Computed values

| formula | case | method | remark | energy of the reaction-path end point relative to the neutral site and NH3 at infinite separation [eV] |
|---|---|---|---|---|
| host Ga-O bond close to the interface of an amorphous HfO2 film on amorphous InGa3Zn2O8 | 2.2 Å into the amorphous InGa3Zn2O8 from interface 1, total charge 0, reaction: Ga-O + NH3 → Ga-NH2 + H-O | RPBE | one path at one site in one model; the products have a lower arrangement; not checked against measurements | 2.53 |